Calculated properties

B2 rhodium aluminide (pressure: 5 GPa) was studied in rSCAN, where its DOS near E$_F$ (about ±0.2 eV) equals 0.243 states/eV per atom and its mean carrier speed at the Fermi energy equals 6.199 10⁵ m/s.
Within PET-MAD-S 1.6+D3(BJ) (machine-learned potential), LuSc$_5$Ta$_2$O$_{14}$ (C2, no. 5) (+2.4% (001) biaxial strain) is found to have an E$_{strain}$ of 11.07 meV per atom and an average in-plane stress (tensile positive) of 6.149 GPa.
VPtTe$_4$ (P2/m, no. 10) (-3% (100) biaxial strain) was studied in DFT-LDA, where its net magnetization equals 0.3 μ_B/atom.
Within AM05, ordered Sn$_{0.5}$Ge$_{0.5}$ (F$\bar{4}$3m, no. 216) (pressure: 1.5 GPa) is found to have a calculated energy gap of 0.0 eV.